Compound	Space group	Functional	Directionally averaged hole effective mass (harmonic mean) [mₑ]
GeP2Si	P3m1	PBE+D3(BJ)	0.482